According to HSE06 + a hydrogenic model with r2SCAN's band mass, Mo<sub>i</sub> in B20 RuSi (remark: an unsure finite-size correction; a lower state may be missing; spin-orbit coupling matters here, and is left out; less sure for a partly filled d or f shell; a level near a band edge may be too shallow; this method missed its lab check) has a (2+/+) defect level above the top of the valence band of 0.71 eV, a (2+/+) defect level below the bottom of the conduction band of 0.04 eV, a (+/0) defect level above the top of the valence band of 0.74 eV and a (+/0) defect level below the bottom of the conduction band of 0.01 eV.
At the DD-RSH-CAM level, Ta<sub>i</sub> in monoclinic HfO<sub>2</sub> (remark: a lower state may be missing; spin-orbit coupling matters here, and is left out; less sure for a partly filled d or f shell; this method missed its lab check) shows a (+/0) defect level above the top of the valence band of 5.42 eV, a (+/0) defect level below the bottom of the conduction band of 1.36 eV, a (0/−) defect level above the top of the valence band of 5.80 eV and a (0/−) defect level below the bottom of the conduction band of 0.99 eV.
According to HSE06 hybrid DFT, Ir<sub>Si</sub> in zinc blende Si<sub>0.5</sub>Ge<sub>0.5</sub> (alloy with ordered site occupancies, energetically preferred defect structure taken separately for each charge) (remark: the same atoms are lower as another defect; the spin is unsure; not checked against measurements) has a (0/−) defect level above the top of the valence band of 0.84 eV, a shift per unit pressure of the (0/-1) defect level measured from the valence band edge, E<sub>T</sub> − E<sub>V</sub> of -4 meV/GPa and a pressure derivative of the (0/-1) level depth below the conduction-band minimum of -13 meV/GPa.
At the DD-RSH-CAM + a hydrogenic model with r2SCAN's band mass level, Br on C's site in 3C-SiC in F-43m shows a (+/0) defect level above the top of the valence band of 2.40 eV and a (+/0) defect level below the bottom of the conduction band of 0.04 eV.
According to HSE06 hybrid DFT, an Li atom at an interstitial site inside a suspended 2H-MoSe<sub>2</sub> monolayer (remark: the same atoms are lower as another defect; such values missed their lab check) has a (0/−) defect level above the top of the valence band of 1.56 eV, a (0/−) defect level below the bottom of the conduction band of 0.42 eV and a (0/-1) transition level referenced to vacuum of -4.17 eV.
At the HSE06 hybrid DFT level, C<sub>O</sub> in ferroelectric LiTaO<sub>3</sub> (remark: the host's gap is unsure) shows a (4+/2−) defect level above the top of the valence band of 3.55 eV and a (4+/2−) defect level below the bottom of the conduction band of 1.94 eV.
According to DD-r2SCAN, the H<sub>i</sub>-C<sub>i</sub> associate in cubic diamond (C) (global-minimum configuration found for each charge state) has a (+/0) defect level above the top of the valence band of 1.07 eV, a shift per unit pressure of the (+1/0) defect level measured from the valence band edge, E<sub>T</sub> − E<sub>V</sub> of 1 meV/GPa and a pressure derivative of the (+1/0) level depth below the conduction-band minimum of 4 meV/GPa.
According to HSE06 hybrid DFT, Ni<sub>i</sub> in ZnSe (remark: a lower state may be missing; less sure for a partly filled d or f shell; a charge may not be stable; the host's gap may be too narrow; this method missed its lab check) has a (2+/+) defect level above the top of the valence band of 0.26 eV and a (2+/+) defect level below the bottom of the conduction band of 2.16 eV.